DFT results

Formula; Symmetry; System; Functional; Nearest-neighbour distance d_NN of Er (neighbour: N), charge +3 [angstrom]; Displacement of Er from the lattice site in charge state +3 [angstrom]; Nearest-neighbour distance d_NN of Er (neighbour: N), charge +2 [angstrom]; Displacement of Er from the lattice site in charge state +2 [angstrom]; Nearest-neighbour distance d_NN of Er (neighbour: N), charge 0 [angstrom]; Displacement of Er from the lattice site in charge state 0 [angstrom]
orthorhombic Si2CN4; Aea2; substitutional erbium impurity at the silicon site (Er_Si); DD-RSH-CAM; 2.28; 2.05; 2.28; 1.97; 2.14; 0.53